DFT results

F-terminated m-ZrO2(-111) (18.0 F nm⁻²), ligand transfer F* + TiCl4 → Cl* + TiFCl3, which hands Cl to a top Zr atom (originally bonded to 5 F and 3 O; already with 1 Cl in place of as many F), 1.33 nm² surface cell
functional: RPBE//r2SCAN+rVV10
remark: r2SCAN+rVV10 missed its lab check on barriers; a more strongly bound state lies off this path; the ligand ends on another atom; the saddle may be that of another motion; the starting surface has a lower form; the surface is metastable, as it has a lower form
effective activation energy E_a,eff (largest uphill climb from any state to a later one, desorption included): 1.66 eV